Simulation summary

Calculations on trigonal S8TlV6 [P-3, trigonal] with r²SCAN yield a theoretical density of 4.82 g/cm3, an energy relative to the most stable decomposition products of 3 meV per atom and an E_coh per atom of 4.79 eV/atom. With r2SCAN+rVV10, we obtain for rhombohedral GdIO [R-3m, rhombohedral] a theoretical density of 6.89 g/cm3, an energy relative to the most stable decomposition products of 95 meV per atom and an E_coh per atom of 5.76 eV/atom. With r²SCAN, we obtain for delta-lithium aluminum oxide a theoretical density of 3.53 g/cm3, an energy relative to the most stable decomposition products of 31 meV per atom and an E_coh per atom of 5.65 eV/atom. Measurements on it find a density of 3.51 g/cm³ (δ). Calculations on monoclinic Ca3N8Nb2Zr2 [C2, monoclinic] with r²SCAN yield a theoretical density of 4.89 g/cm3 and an E_coh per atom of 6.10 eV/atom.